formula & space group & method & atomic volume [Å^3/atom] \\
\hline
tetragonal Al2SiS & #122 & hybrid DFT (HSE06) & 21.6 \\